First-principles data

formula	space group	system	functional	remark	result
Mg3CdSe4	R-3m	on the lattice of Mg3ZnSe4	DFT-r2SCAN	without LO-TO splitting	highest-frequency Γ mode without LO–TO splitting 339 1/cm
TaNi6Cd	P4/mmm	-	DFT-r2SCAN	-	heat of formation -0.14 eV per atom